We ran SCAN+rVV10 on a neutral Ge vacancy (V_Ge) (next to 2 Ge, 1 Mo and 5 Pt) in Ge2MoPt2Si in Pmc2_1, orthorhombic (supercell of 24 atoms) and found that its density of states N(E) averaged over approximately EF ± 0.4 eV is 0.307 states/eV per atom.
When a neutral Rh-on-Al antisite (site 2 of 3) in MgRh4Al3 in P4/mmm (32-atom cell, from the pure elements) is calculated with GGA-PBEsol, the E_form is 3.36 eV.
We ran GGA-PBEsol on BaGeLi2O4 in I-42m, tetragonal and found that its volume is 12.8 Å³/atom.
We ran MACE-MPA-0+D3(BJ) (machine-learned potential) on In2Ga4Te3S3 in Cm (remark: without LO-TO splitting) and found that its ω_max(Γ) is 297 cm⁻¹.
When Sc7SnO12 in C2 (far pair) is calculated with HSE06 hybrid DFT, the computed largest energy gap near the Fermi level is 2.837 eV, the computed gap between the highest occupied and lowest unoccupied levels is 2.837 eV and the E_int of the pair (< 0 for attraction) is -1.179 eV.
We ran PET-MAD-S 1.6 (machine-learned potential) on Sc2ZnAl in P4/mmm and found that its B0 is 74 GPa.
When S3SeSnZn2 in Cm, monoclinic is calculated with HSE06 hybrid DFT, the average distance between Se and its 3 nearest neighbours is 2.492 Å and the average distance between S and its 3 nearest neighbours is 2.378 Å.
We ran SevenNet-0 (machine-learned potential) on an Al2CTi6(111) slab in Fm-3m, cubic (14.1 Å thick film) and found that its surface energy σ is 1.61 J/m2.
When a C11b PdTi2(101) slab (14.7 Å thick film) is calculated with BLYP, the density of states N(E) averaged over approximately EF ± 0.2 eV is 0.966 states/eV per atom.
We ran HSE06 hybrid DFT on a (10-10) thin film of Cu3Ga2Pd4 (~7 Å thick, indexed on the ordered crystal's axes) and found that its computed energy band gap is 0.00 eV.
We ran HSE06 hybrid DFT on a neutral Al-on-Mg antisite defect (Al_Mg) in Al4CaMg in F-43m, cubic (48-site supercell, all Δμ = 0 relative to the elemental phases) (remark: doubtful: it includes the strain energy of another functional's geometry) and found that its E_form is 0.73 eV.
We ran PET-MAD-S 1.6 (machine-learned potential) on Rh2Sn3 in P6_3/mmc, hexagonal and found that its volume is 20.4 Å³/atom.